Q: What does r2SCAN+rVV10 give for Ge–As–Sb–Se glass (5 at.% Ge, 14 at.% As, 5 at.% Sb and 76 at.% Se) (remark: a learned potential made the glass)?
A: The volumetric mass density is 4.416 g/cm^3, the Young's modulus is 14.0 GPa, the mean coordination number ⟨r⟩ is 2.30, the average bond length is 2.425 Å and the E$_{form}$ is -0.0286 eV/atom.